According to GW (G0W0 from PBE), monoclinic Al3AsPSb in Cm, no. 8 (+4.5% biaxial strain parallel to (001), zero out-of-plane strain) has a theoretical E_gap of 1.69 eV.
At the DFT (PBEsol) level, monoclinic ordered Mo0.5W0.5B4 in C2/m, no. 12 (-1.2% axial strain in the [001] direction) shows a theoretical E_gap of 0.00 eV.